GGA-PBE gives Al$_{4}$As$_{3}$Sb (space group Amm2) a heat of formation of -0.38 eV/atom.
HSE06 hybrid DFT gives the (010) surface of In2AlP2Sb (space group Imm2) (6.4 Å film) an electron affinity χ of 4.56 eV.
PBEsol+D3(BJ) predicts that a (010) slab of ferroelectric NaNO$_{2}$ (13.5 Å slab) has an ionization potential (IP) of 6.25 eV.
HSE06@PBE gives a free-standing 2D crystal of Sn$_{2}$Ge$_{2}$SeS$_{7}$ a calculated energy band gap of 1.56 eV.
MACE-MPA-0 (machine-learned potential) predicts that a (100) slab of NbTaN$_{2}$ (space group Imm2) (7.4 Å slab) has a surface energy per unit area of 2.57 J/m2.
DFT-LDA predicts that a sheet of ScSbSeTe2 (space group R3m) (3 layers) has a cleaving energy of 0.36 J/m2.
PBE0@PBE gives a (10$\bar{1}$0) slab of greenockite (CdS) (7.3 Å slab) a calculated energy band gap of 3.16 eV. Experimentally, bulk CdS (P63mc) has a band gap of 2.53 eV (298 K).
r2SCAN meta-GGA gives the (100) surface of BeZnSnGeP4 (space group I-4) (5.4 Å film) (remark: doubtful: it includes the strain energy of another functional's geometry) a surface energy per unit area of 1.08 J/m2.
SevenNet-l3i5 (machine-learned potential) predicts that NbTiO$_{4}$ (space group Pmn2$_{1}$) has a V/N of 11.5 Å3/atom.
r2SCAN meta-GGA gives Ga$_{2}$InScN$_{4}$ (space group Imma) a calculated energy band gap of 1.38 eV.
GGA-PBE predicts that GaAlSb$_{2}$ (space group P$\bar{4}$m2) has a highest zone-center phonon frequency of the computed cell of 316.2 cm-1 and a ΔH$_{mix}$ relative to GaSb (F$\bar{4}$3m) and AlSb (F$\bar{4}$3m) of 3.686 meV per atom.
GGA-PBEsol predicts that cubic Laves phase SrPd2 (space group Fd-3m) has a D(E) averaged from about 0.4 eV below to about 0.4 eV above E$_{F}$ of 0.458 states/eV per atom.
HSE03 predicts that a free-standing 2D crystal of BN (space group P$\bar{6}$m2) (1 monolayer) has an electron affinity χ of 1.02 eV. Experiment gives BN (cubic, F-43m) an electron affinity of -0.3 eV.
r2SCAN+rVV10 gives a (110) slab of NiCoRu$_{2}$ (space group Pmmm) (8.4 Å slab) (remark: doubtful: it includes the strain energy of another functional's geometry) a surface energy per unit area of 2.58 J/m2.
r2SCAN meta-GGA predicts that a neutral Sr vacancy (6-fold site) in Sr3Hg2 (space group P4/mbm) (30-atom cell, Sr-rich) (remark: doubtful: it includes the strain energy of another functional's geometry) has an E$_{f}$ of 1.71 eV.
GGA-PBEsol gives HfTiV2O8 (space group C222) a heat of formation of -2.87 eV/atom.
PET-OMat-S+D3(BJ) (machine-learned potential) predicts that Cu substituting for Hg (site 1 of 2) in CdHg4Te5 (space group F222) (1 in 12) has a ΔE$_{sub}$ of 0.38 eV.
GGA-PBEsol predicts that ScGaAl2N4 (space group Pmm2) has a static dielectric constant of 46.0.
PBE+D3(BJ) predicts that a free-standing 2D crystal of 2H-WSSe (space group P6$_{3}$mc) (3 layers thick) has a harmonic average of the effective mass of holes over crystal directions of 1.003 m_e.
vdW-DF-cx predicts that SrPd2Ge2 (space group I4/mmm) has a D(E) averaged from about 0.4 eV below to about 0.4 eV above E$_{F}$ of 0.540 states/eV per atom.
r2SCAN meta-GGA gives hcp Ti a cell parameter a of 2.936 Å and a c-axis lattice parameter of 4.635 Å. Experimentally, it has a = 2.95, c = 4.69 Å (hcp, 298 K).
r2SCAN meta-GGA predicts that a neutral Ru vacancy in B2 RuAl (space group Pm-3m) (32-atom cell, Al-rich) has an E$_{f}$ of 0.25 eV.
r2SCAN+rVV10 predicts that GaIn$_{2}$AlP$_{3}$As (space group P1) (remark: doubtful: it includes the strain energy of another functional's geometry) has a ΔH$_{mix}$ relative to In$_{3}$GaP$_{3}$As (Cm) and Al$_{3}$GaP$_{3}$As (Cm) of 7.597 meV per atom.
SevenNet-l3i5+D3(BJ) (machine-learned potential) gives a neutral vacancy on the chlorine sublattice ($\mathrm{V_{Cl}}$) in PbFCl-type BaFCl (24-atom host supercell, chemical potentials taken from the elemental phases) an E$_{f}$ of 3.65 eV.
GGA-PBE gives a neutral vacancy on the nitrogen sublattice ($\mathrm{V_{N}}$) (site 4 of 4) in GeSi$_{2}$N$_{4}$ (space group P2$_{1}$/m) (28-atom simulation cell) (remark: doubtful) a net spin magnetic moment per cell of 0.499 Bohr magnetons and a largest single-site spin moment (m$_{max}$) of 0.086 Bohr magnetons.
DFT-LDA gives a (100) slab of Ti$_{2}$GeSi$_{3}$ (space group C2) (6.3 Å slab) a D(E) averaged from about 0.2 eV below to about 0.2 eV above E$_{F}$ of 0.670 states/eV per atom.
PBE0@PBE predicts that a (100) slab of AlGaN$_{2}$ (space group P$\bar{4}$m2) (14.1 Å slab) has an electron affinity χ of 2.88 eV.
PET-MAD-S 1.6 (machine-learned potential) gives Tl$_{6}$SiGeF$_{14}$ (space group Cmmm) (remark: doubtful: the cell and its end members may not have kept one structure) a ΔH$_{mix}$ relative to Tl$_{3}$GeF$_{7}$ (P4/mbm) and Tl$_{3}$SiF$_{7}$ (P4/mbm) of 0.194 meV per atom.
rev-vdW-DF2 predicts that a neutral Nb vacancy (site 2 of 2) in Nb2WMoS8 (space group Pmm2) (24-atom cell) has a D(E) averaged from about 0.4 eV below to about 0.4 eV above E$_{F}$ of 0.297 states/eV per atom.
MACE-MPA-0 (machine-learned potential) gives sulfur substituting for selenium ($\mathrm{S_{Se}}$) in ThOSe (space group P4/nmm) (1 in every 8 substituted) a ΔE$_{sub}$ of -0.27 eV.
PET-OMAD-S (machine-learned potential) gives Mo$_{3}$GeSi$_{5}$ (space group Cm) a Hill-averaged shear modulus G$_{H}$ of 152.5 GPa, an E$_{Hill}$ of 363.4 GPa and a highest zone-center phonon frequency of the computed cell of 412.3 cm-1.
DFT-LDA gives a free-standing 2D crystal of Sc$_{2}$F$_{3}$Br$_{3}$ (space group R3) (3 layers thick) a calculated energy band gap of 1.54 eV.